crystal & space group & case & experiment & functional & remark & result \\
\hline
Sc3ON2(001) & Immm & - & - & r2SCAN & - & DFT-r2SCAN adsorption energy of atomic oxygen -1.02 eV \\
W4CoB4(11-2) & C2/m & ISPIN = 1 & - & r2SCAN & - & surface energy per unit area 3.07 J m-2 \\
GeSi9 & C222_1 & - & - & r2SCAN+rVV10 & - & magnetic moment 0.00 μ_B/atom \\
Na2Li2Sr2CaSi2N6 & Cm & - & - & r2SCAN & - & G 42 GPa; elastic modulus (E) 104 GPa \\
Sr3AsI3 & I4_132 & - & - & r2SCAN & - & E_f -1.84 eV/atom \\
K2TeSe2 & Cmc2_1 & - & - & r2SCAN+rVV10 & - & E_f -0.98 eV/atom \\
ZnGa2SnP4 & I-4 & interstitial H atom & - & r2SCAN & - & lattice volume expansion due to a single hydrogen interstitial 13.3 Å3; net cell magnetic moment change ΔM for one added H atom 0.00 μ_B \\
Cu3Ta4O12 & Im-3 & neutral O-site vacancy, O-rich conditions & - & r2SCAN & - & formation energy E_f 4.94 eV \\
Zr3Ga2N2(10-14) & R-3m & - & - & r2SCAN & perhaps lowered by a distortion & surface energy per unit area 0.98 J m-2 \\
CdZnSi2P4 & I-4 & - & - & HSE06 & - & E_f -0.32 eV/atom \\
TlBaHfTaO6 & F-43m & - & - & r2SCAN & - & EST(h⁺) 0.01 eV; separation between the STH level and the top of the valence band 1.29 eV \\
wurtzite ZnTe & P63mc & (10-10) surface & ZnTe (F-43m): surface energy 0.56 J/m² ((110) face, fracture energy, fracture experiments) & r2SCAN+rVV10 & - & surface energy per unit area 0.40 J m-2 \\